Task: estimate the r²SCAN+rVV10 result for CaLa3Y2Se6 (C2/m).
Answer: reflectance (450 nm) 9 %, reflectance (550 nm) 27 %, reflectance (633 nm) 34 % and reflectance (650 nm) 39 %

Task: estimate the r2SCAN result for CoMnSrP₂ (I-4m2).
Answer: reflectance (450 nm) 33 %, reflectance (550 nm) 39 %, reflectance (633 nm) 40 % and reflectance (650 nm) 40 %

Task: estimate the r2SCAN result for Ag₆MgSb (P4/mmm).
Answer: reflectance (450 nm) 62 %, reflectance (550 nm) 65 %, reflectance (633 nm) 70 % and reflectance (650 nm) 70 %

Q: What does r2SCAN give for Sr2RhIr3Ge4 (P-4m2)?
A: The reflectance (450 nm) is 53 %, the reflectance (550 nm) is 51 %, the reflectance (633 nm) is 59 % and the reflectance (650 nm) is 60 %.

Q: What does r2SCAN give for Pd₃WTi₄ (P4/mmm)?
A: The reflectance (450 nm) is 45 %, the reflectance (550 nm) is 53 %, the reflectance (633 nm) is 56 % and the reflectance (650 nm) is 56 %.

Q: What does r2SCAN give for Ru₂LaCaSi₂ (P4mm)?
A: The reflectance (450 nm) is 38 %, the reflectance (550 nm) is 49 %, the reflectance (633 nm) is 51 % and the reflectance (650 nm) is 49 %.

Q: What does r2SCAN give for V2Mo5 (C2/m)?
A: The reflectance (450 nm) is 58 %, the reflectance (550 nm) is 59 %, the reflectance (633 nm) is 59 % and the reflectance (650 nm) is 60 %.

Q: What does r2SCAN give for ZnPt₅Te (P4/mmm)?
A: The reflectance (450 nm) is 61 %, the reflectance (550 nm) is 72 %, the reflectance (633 nm) is 71 % and the reflectance (650 nm) is 71 %.

Q: What does r2SCAN give for InPt₆Nb (P4/mmm)?
A: The reflectance (450 nm) is 64 %, the reflectance (550 nm) is 62 %, the reflectance (633 nm) is 59 % and the reflectance (650 nm) is 59 %.

Q: What does r2SCAN give for CaCu5-type Ni₅Th?
A: The reflectance (450 nm) is 57 %, the reflectance (550 nm) is 64 %, the reflectance (633 nm) is 65 % and the reflectance (650 nm) is 66 %.

Task: estimate the r2SCAN result for SnGaZn₂Sr (I4mm).
Answer: reflectance (450 nm) 56 %, reflectance (550 nm) 54 %, reflectance (633 nm) 51 % and reflectance (650 nm) 50 %

Task: estimate the r2SCAN result for Sc2CoNiGa4 (Amm2).
Answer: reflectance (450 nm) 49 %, reflectance (550 nm) 50 %, reflectance (633 nm) 54 % and reflectance (650 nm) 55 %

Q: What does r2SCAN give for Ga₂Pd₄Ca (P4₂/mnm)?
A: The reflectance (450 nm) is 57 %, the reflectance (550 nm) is 59 %, the reflectance (633 nm) is 61 % and the reflectance (650 nm) is 62 %.

Q: What does r2SCAN give for SrMo2Si2C (P4/mmm)?
A: The reflectance (450 nm) is 46 %, the reflectance (550 nm) is 55 %, the reflectance (633 nm) is 55 % and the reflectance (650 nm) is 54 %.

Task: estimate the r2SCAN result for MoRh6Ir2 (C2/m).
Answer: reflectance (450 nm) 73 %, reflectance (550 nm) 76 %, reflectance (633 nm) 77 % and reflectance (650 nm) 77 %

Task: estimate the r2SCAN result for InTi₃B (Pm-3m).
Answer: reflectance (450 nm) 54 %, reflectance (550 nm) 59 %, reflectance (633 nm) 52 % and reflectance (650 nm) 52 %

Task: estimate the r2SCAN result for Sn₅Sr₄Si₂ (P2/m).
Answer: reflectance (450 nm) 47 %, reflectance (550 nm) 47 %, reflectance (633 nm) 47 % and reflectance (650 nm) 47 %

Task: estimate the r2SCAN result for AlPdRh (I4mm).
Answer: reflectance (450 nm) 49 %, reflectance (550 nm) 63 %, reflectance (633 nm) 63 % and reflectance (650 nm) 62 %

Task: estimate the r2SCAN result for Zn₁₇Sc₂ (R-3m).
Answer: reflectance (450 nm) 63 %, reflectance (550 nm) 57 %, reflectance (633 nm) 57 % and reflectance (650 nm) 58 %

Q: What does r2SCAN give for VNiZn (I4mm)?
A: The reflectance (450 nm) is 55 %, the reflectance (550 nm) is 55 %, the reflectance (633 nm) is 52 % and the reflectance (650 nm) is 53 %.

Task: estimate the r2SCAN result for IrCo₄Fe₃ (P4/mmm).
Answer: reflectance (450 nm) 52 %, reflectance (550 nm) 55 %, reflectance (633 nm) 58 % and reflectance (650 nm) 59 %

Task: estimate the r2SCAN result for Mg₅Ca (Cmmm).
Answer: reflectance (450 nm) 79 %, reflectance (550 nm) 83 %, reflectance (633 nm) 84 % and reflectance (650 nm) 84 %

Q: What does r2SCAN give for Mo₃YB₇ (Pnma)?
A: The reflectance (450 nm) is 50 %, the reflectance (550 nm) is 51 %, the reflectance (633 nm) is 52 % and the reflectance (650 nm) is 52 %.

Task: estimate the r2SCAN result for BaMgAlSi2 (I-4m2).
Answer: reflectance (450 nm) 53 %, reflectance (550 nm) 47 %, reflectance (633 nm) 47 % and reflectance (650 nm) 47 %

Task: estimate the r2SCAN result for ZnPdTm (P-62m).
Answer: reflectance (450 nm) 48 %, reflectance (550 nm) 53 %, reflectance (633 nm) 64 % and reflectance (650 nm) 64 %

Q: What does r2SCAN give for RuPaPH (P4/nmm)?
A: The reflectance (450 nm) is 51 %, the reflectance (550 nm) is 46 %, the reflectance (633 nm) is 48 % and the reflectance (650 nm) is 48 %.

Task: estimate the r2SCAN result for TiWCr4 (F-43m).
Answer: reflectance (450 nm) 60 %, reflectance (550 nm) 66 %, reflectance (633 nm) 66 % and reflectance (650 nm) 66 %

Q: What does r2SCAN give for Zn₂Pd₄ZrMg (P4/mmm)?
A: The reflectance (450 nm) is 46 %, the reflectance (550 nm) is 41 %, the reflectance (633 nm) is 47 % and the reflectance (650 nm) is 49 %.

Task: estimate the r2SCAN result for In₂Mg₇ (P-31m).
Answer: reflectance (450 nm) 90 %, reflectance (550 nm) 89 %, reflectance (633 nm) 88 % and reflectance (650 nm) 88 %

Q: What does r2SCAN give for Ru₄MnVSi₂ (R-3m)?
A: The reflectance (450 nm) is 58 %, the reflectance (550 nm) is 56 %, the reflectance (633 nm) is 55 % and the reflectance (650 nm) is 55 %.

Task: estimate the r2SCAN result for SnAg₃Mg₃ (P6₃/m).
Answer: reflectance (450 nm) 75 %, reflectance (550 nm) 76 %, reflectance (633 nm) 75 % and reflectance (650 nm) 75 %

Q: What does r2SCAN give for Hf₄ZnN₃ (P6₃/mmc)?
A: The reflectance (450 nm) is 61 %, the reflectance (550 nm) is 59 %, the reflectance (633 nm) is 60 % and the reflectance (650 nm) is 61 %.